{"formula": "FeLaO6Sr2", "sg": "No. 225", "xc": "DFT (PBEsol)", "remark": "not the ground state", "magnetic moment [Bohr magnetons per atom]": 0.30}
{"formula": "Fe3CuSb4Te4", "sg": "Pm", "xc": "HSE06 hybrid DFT", "remark": "not the ground state", "magnetic moment [Bohr magnetons per atom]": 0.75}
{"formula": "Nb6MoCr", "sg": "I4/mmm", "case": "(100) surface, 6.8 Å film", "xc": "HSE06 hybrid DFT", "magnetic moment [Bohr magnetons per atom]": 0.16}
{"formula": "CoFe10Mn2Ni", "sg": "No. 38", "xc": "r2SCAN meta-GGA", "magnetic moment [Bohr magnetons per atom]": 2.44}
{"formula": "AuBr6Cs2Mn (100) surface", "sg": "No. 139", "case": "3.9 Å thick film", "xc": "r²SCAN+rVV10", "magnetic moment [Bohr magnetons per atom]": 0.40}
{"formula": "FeNb2Ta3", "sg": "No. 65", "xc": "HSE06 hybrid DFT", "magnetic moment [Bohr magnetons per atom]": 0.17}
{"formula": "La3Mn2N5 (100) surface", "sg": "No. 71", "case": "7.2 Å thick film", "xc": "HSE06 hybrid DFT", "remark": "not the ground state", "magnetic moment [Bohr magnetons per atom]": 0.50}
{"formula": "NiPt2", "sg": "No. 141", "xc": "r²SCAN+rVV10", "magnetic moment [Bohr magnetons per atom]": 0.53}